First-principles data

CdMgSSe (R3m, #160); PBE (remark: doubtful: it includes the strain energy of another functional's geometry); formation energy -1.0 eV/atom
GaN₂Y (P3m1, #156); PBEsol; formation energy -0.9 eV/atom
HfO₄W (Cmmm, #65); PBE; formation energy -2.5 eV/atom
SSe₇Zr₄, two-dimensional structure; PBE (remark: doubtful: it includes the strain energy of another functional's geometry); formation energy -1.3 eV/atom
GeS₄Sn (P-3m1, #164); PET-OMat-S (machine-learned potential) (remark: doubtful: it includes the strain energy of another functional's geometry); formation energy -0.3 eV/atom
H₂InKO₂ (Amm2, #38); SevenNet-l3i5 (machine-learned potential); formation energy -1.0 eV/atom
Cd₃O₈Sn₃Zn₂ (C2, #5); r2SCAN; formation energy -1.2 eV/atom
NiAs-type NiSe; SevenNet-l3i5 (machine-learned potential); formation energy -0.2 eV/atom [experiment: NiSe (phase not stated): formation enthalpy -14.1 kcal/mol, or -0.306 eV/atom (298 K)]